| Crystal | Space group | System | Theory | Closest O-Mo contact [Å] |
|---|---|---|---|---|
| Mo | Im3̄m | Ru_Mo-O_i pair, pair at 2.75 Å in a cell of 108 lattice sites, no bridging host atoms, 5 Mo in the first shell of O | r²SCAN | 1.94 |